{"formula": "tetragonal CaAg3Ge", "sg": "No. 99", "xc": "DFT-HSE06", "remark": "without LO-TO splitting", "top zone-centre optical mode [1/cm]": 205}
{"formula": "monoclinic Ba2LaNbO6", "sg": "No. 12", "case": "uniaxial strain ε = -1% along [100]", "xc": "PET-MAD-S 1.6 (machine-learned potential)", "remark": "without LO-TO splitting", "top zone-centre optical mode [1/cm]": 749}
{"formula": "orthorhombic La2PdIrGa4", "sg": "No. 38", "xc": "DFT-HSE06", "remark": "without LO-TO splitting", "top zone-centre optical mode [1/cm]": 216}
{"formula": "orthorhombic Co4SiGe", "sg": "No. 74", "case": "fixed Pd4SiGe cell", "xc": "DFT-r2SCAN", "remark": "doubtful; without LO-TO splitting", "top zone-centre optical mode [1/cm]": 399}
{"formula": "rhombohedral MoCo3Si4", "sg": "No. 146", "xc": "DFT-HSE06", "remark": "without LO-TO splitting", "top zone-centre optical mode [1/cm]": 480}
{"formula": "Ti3Nb2Zn", "sg": "Cmmm", "xc": "MACE-MPA-0 (machine-learned potential)", "remark": "doubtful: it relaxed to a cell whose proportions differ from the given one's by over 8%; without LO-TO splitting", "top zone-centre optical mode [1/cm]": 204}
{"formula": "rhombohedral Zr3N2", "sg": "No. 166", "case": "P = 1.5 GPa", "xc": "DFT-HSE06", "remark": "without LO-TO splitting", "top zone-centre optical mode [1/cm]": 507}
{"formula": "cubic Cs2NaZnF6", "sg": "No. 225", "case": "P = 16 GPa", "xc": "DFT-HSE06", "remark": "without LO-TO splitting", "top zone-centre optical mode [1/cm]": 497}